Crystal	Method	O 1s BE shift [eV]	Si 2p core-level shift of the right atom [eV]
Si(O)(O)–O–Si dimer capped with F (left) and CH3 (right) at a strain of +0.5%	VASP (PBE, initial state)	-0.34	0.36